{"formula": "orthorhombic Ca2CdAs2", "sg": "Cmc21", "xc": "a photovoltaic cell's simulation (drift-diffusion, with HSE06's gap and AMSET on r²SCAN's bands)", "power conversion efficiency under 405 nm laser illumination [%]": 29.7, "fill factor (FF) under a 405 nm laser [%]": 84, "short-circuit current density J_sc normalized to laser irradiance at 405 nm [mA/W]": 327, "open-circuit voltage under 405 nm laser illumination [V]": 1.08}
{"formula": "Na2PdSe2", "sg": "Cmc21", "xc": "a photovoltaic cell's simulation (drift-diffusion, with HSE06's gap and AMSET on r²SCAN's bands)", "power conversion efficiency under 405 nm laser illumination [%]": 30.4, "fill factor (FF) under a 405 nm laser [%]": 84, "short-circuit current density J_sc normalized to laser irradiance at 405 nm [mA/W]": 327, "open-circuit voltage under 405 nm laser illumination [V]": 1.10}